Computed values

[DFT (r2SCAN)] cubic RhAl (rhodium aluminide) in Pm-3m, no. 221, vacancy-assisted Cd migration, on the Al sublattice, in a pair with one Al vacancy: Bader charge of Cd (in the lowest state) = 0.33 e, magnetic moment of Cd (in the lowest state) = 0 μB, relaxation volume (in the lowest state) = 0.6 Å³, shortest Cd-Rh distance (in the lowest state) = 2.64 Å, shortest Cd-Al distance (in the lowest state) = 2.97 Å
[hybrid DFT (HSE06)] c-boron monoarsenide, substitutional Ti impurity at the B site (Ti(B)), spin magnetic moments of 0 and 1 μB in charge states +1 and 0, respectively, metastable in charge state 0 (remark: it has rearranged away from the named sites; such values missed their lab check): relaxation energy (charge +1, from the geometry of charge 0) = 0.18 eV, Huang Rhys factor (charge +1, from the geometry of charge 0) = 10, effective phonon energy (charge +1, along the +1/0 configuration coordinate) = 19 meV, relaxation energy (charge 0, from the geometry of charge +1) = 0.13 eV, Huang Rhys factor (charge 0, from the geometry of charge +1) = 8.0, effective phonon energy (charge 0, along the +1/0 configuration coordinate) = 16 meV